{"formula": "CaBa₃Te₂Se₂", "sg": "Ima2", "xc": "DFT (r2SCAN)", "mean electron effective mass [m_e]": 0.40}
{"formula": "C5H10N10O2", "sg": "P-1", "case": "at 2 GPa", "xc": "HSE06+D3", "longest distance from H to its first shell of neighbours [Å]": 1.092, "change in volume [%]": -11.71}
{"formula": "GaInAu₂S₄", "sg": "I-42m", "xc": "DFT (r2SCAN)", "calculated band gap [eV]": 0.00}
{"formula": "calcium disulfide (CaS₂)", "sg": "Pa-3", "xc": "OFR2", "calculated smallest direct gap [eV]": 2.782}
{"formula": "Sn₂CaBaO₆", "sg": "P4/mmm", "xc": "GW (G₀W₀@HSE06)", "calculated smallest direct gap [eV]": 3.798}
{"formula": "Au₆NiPd", "sg": "I4/mmm", "case": "biaxial ε_∥ = +1%, (001) plane", "xc": "DFT (r2SCAN)", "calculated band gap [eV]": 0.00}
{"formula": "Ru₂CuAg₃", "sg": "Amm2", "xc": "AM05", "density of states within about 0.2 eV of the Fermi level [states/eV per atom]": 1.180, "spin polarisation near the Fermi level [%]": -16.72, "largest spin moment on one atom [μB]": 0.335}
{"formula": "CsGeSb", "sg": "P6₃mc", "xc": "MACE-MPA-0 (machine-learned potential)", "bulk modulus [GPa]": 33}